First-principles data

According to rev-vdW-DF2, MoBr3(ads) on N-precovered Mo(110) with an N areal density of 8.0 × 10^14 cm⁻² (surface cell area 1.12 nm²) (remark: an adsorbed state may be short-lived) has a shortest adsorbate-surface Mo-Mo bond length of 2.64 Å, a smallest bond length between Br of the adsorbate and Mo of the surface of 2.71 Å and a longest Mo-Br bond length in the adsorbate of 2.68 Å.